r2SCAN+rVV10 gives Ag3InCl8 [C2/m] a cell volume per atom of 24.1 Å³ per atom.

r2SCAN gives Sr₂Cu₃ZnAs₄ [#115] a cell volume per atom of 19.1 Å³ per atom.

r2SCAN+U predicts that CrF3 [Pnma] has a cell volume per atom of 11.9 Å³ per atom.

r2SCAN predicts that Hf5Ti [Imm2] has a cell volume per atom of 21.3 Å³ per atom.